With harmonic transition-state theory on r2SCAN+rVV10//rev-vdW-DF2, we obtain for the reaction Rh(hfac)(CO)2* → Rh(hfac)(CO)* + CO* on Rh(111) precovered with 2.5 CH3 per nm² (1.57 nm² cell, hfac: hexafluoroacetylacetonate) (remark: the same calculation in rev-vdW-DF2 missed its lab check on clean surfaces' barriers; the search may have missed a lower arrangement of the layer; the slab's lower magnetic state isn't used; may be too fast, as any rise to the separated fragments isn't counted) a log₁₀ of the forward rate constant kf (s⁻¹) at 200 °C of 6.7, a log₁₀ of the forward rate constant kf (s⁻¹) at 300 °C of 7.9, a log₁₀ of the forward rate constant kf (s⁻¹) at 400 °C of 8.7 and a common logarithm of the reaction probability per surface collision from the gas phase at 300 °C, layer blocking not included of 0.0.
Calculations on the reaction Ir(C2H4)2(Cp)* → Ir(C2H4)2* + (Cp)* on Ir(211) precovered with 5.5 H per nm² (1.82 nm² surface supercell) with harmonic transition-state theory on r2SCAN+rVV10//rev-vdW-DF2 (remark: the same calculation in rev-vdW-DF2 missed its lab check on clean surfaces' barriers; an adsorbate's ring lies on the surface, and has nearly left its metal; the barrier may be far too high, as the path may not begin at the reactant's lowest pose; may be too fast, as any rise to the separated fragments isn't counted) yield a log₁₀ of the forward rate constant kf (s⁻¹) at 200 °C of -2.1, a log₁₀ of the forward rate constant kf (s⁻¹) at 300 °C of 0.5 and a log₁₀ of the forward rate constant kf (s⁻¹) at 400 °C of 2.3.
Calculations on Cl–H bond scission in adsorbed HCl on Ru(0001) with a Cl precoverage of 6.9 × 10^14 cm⁻² (1.02 nm² surface supercell) with harmonic transition-state theory on RPBE//rev-vdW-DF2 (remark: an adsorbed state may be short-lived; the saddle is mainly another motion than the bond's breaking) yield a log₁₀ of the forward rate constant kf (s⁻¹) at 200 °C of 4.2, a log₁₀ of the forward rate constant kf (s⁻¹) at 300 °C of 5.7 and a log₁₀ of the forward rate constant kf (s⁻¹) at 400 °C of 6.7.
With harmonic transition-state theory on RPBE//rev-vdW-DF2, we obtain for MoF5* + SiCl3* → MoF4* + SiCl3F* on the Mo/Si-terminated tetragonal MoSi2(110) surface a base-10 logarithm of the per-site forward rate constant in s⁻¹ at 200 °C and unit coverages of 6.3, a base-10 logarithm of the per-site forward rate constant in s⁻¹ at 300 °C and unit coverages of 7.6, a base-10 logarithm of the per-site forward rate constant in s⁻¹ at 400 °C and unit coverages of 8.4 and a log10 of the reverse rate coefficient in s⁻¹ per surface site at 300 °C, for unit coverages of the reacting species of -0.3.
Calculations on the reaction SiH(CH3)3* → Si(CH3)3* + H* on Mo(110) precovered with 5.3 Br per nm² (1.12 nm² cell) with harmonic transition-state theory on optB88-vdW//rev-vdW-DF2 (remark: the same calculation in rev-vdW-DF2 missed its lab check on clean surfaces' barriers; the layer rearranges into a higher form than its reference, and a lower one may exist; may be too fast, as any rise to the separated fragments isn't counted) yield a log₁₀ of the forward rate constant kf (s⁻¹) at 200 °C of 9.2, a log₁₀ of the forward rate constant kf (s⁻¹) at 300 °C of 9.6 and a log₁₀ of the forward rate constant kf (s⁻¹) at 400 °C of 9.9.
With harmonic transition-state theory on r2SCAN+rVV10//rev-vdW-DF2, we obtain for the dissociation of adsorbed Hf(NH)F2 into adsorbed Hf(NH)F and F on the Hf/N-terminated HfN(100) surface (remark: the same calculation in rev-vdW-DF2 missed its lab check on barriers) a log₁₀ of the forward rate constant kf (s⁻¹) at 200 °C of 3.2, a log₁₀ of the forward rate constant kf (s⁻¹) at 300 °C of 4.8, a log₁₀ of the forward rate constant kf (s⁻¹) at 400 °C of 5.9 and a log10 of the reverse rate coefficient in s⁻¹ per surface site at 300 °C, for unit coverages of the reacting species of 4.6.
Calculations on the reaction RuF5* → RuF4* + F* on Al-terminated RuAl(100) precovered with 5.6 CH3 per nm² (1.07 nm² cell) with harmonic transition-state theory on optB88-vdW//rev-vdW-DF2 (remark: the same calculation in rev-vdW-DF2 missed its lab check on clean surfaces' barriers; the layer rearranges into a higher form than its reference, and a lower one may exist) yield a log₁₀ of the forward rate constant kf (s⁻¹) at 200 °C of 7.7, a log₁₀ of the forward rate constant kf (s⁻¹) at 300 °C of 8.7, a log₁₀ of the forward rate constant kf (s⁻¹) at 400 °C of 9.4 and a log10 of the reverse rate coefficient in s⁻¹ per surface site at 300 °C, for unit coverages of the reacting species of -6.3.
Calculations on Al(CH3)3* → Al(CH3)2* + CH3* on the (110) face of NiAl, Al/Ni-terminated, with 2.1 PF3 nm⁻² preadsorbed (0.94 nm² surface supercell) with harmonic transition-state theory on r2SCAN+rVV10//rev-vdW-DF2 (remark: the same calculation in rev-vdW-DF2 missed its lab check on clean surfaces' barriers; may be too fast, as any rise to the separated fragments isn't counted) yield a log₁₀ of the forward rate constant kf (s⁻¹) at 200 °C of 11.8, a log₁₀ of the forward rate constant kf (s⁻¹) at 300 °C of 11.9, a log₁₀ of the forward rate constant kf (s⁻¹) at 400 °C of 12.0 and a common logarithm of the reaction probability per surface collision from the gas phase at 300 °C, layer blocking not included of 0.0.
Calculations on Me-amd* + SiCl3* formation from SiCl3N(C(CH3)(NCH3))(CH3)* on (110)-oriented, Co/Si-terminated CoSi2 (Me-amd: N,N'-dimethylacetamidinate) with harmonic transition-state theory on RPBE//rev-vdW-DF2 (remark: a lower, chelated state may have been missed; the saddle is mainly another motion than the bond's breaking; the reactant is unbound in this method, so this means little) yield a log₁₀ of the forward rate constant kf (s⁻¹) at 200 °C of -5.8, a log₁₀ of the forward rate constant kf (s⁻¹) at 300 °C of -2.9 and a log₁₀ of the forward rate constant kf (s⁻¹) at 400 °C of -0.8.
With harmonic transition-state theory on optB88-vdW//rev-vdW-DF2, we obtain for the reaction Cu(acac)* → Cu(CH3C(O)CHC(CH2)O)* + H* on Al/Cu-terminated θ-CuAl2(101) (acac: acetylacetonate) (remark: the same calculation in rev-vdW-DF2 missed its lab check on barriers) a log₁₀ of the forward rate constant kf (s⁻¹) at 200 °C of 1.2, a log₁₀ of the forward rate constant kf (s⁻¹) at 300 °C of 3.0 and a log₁₀ of the forward rate constant kf (s⁻¹) at 400 °C of 4.3.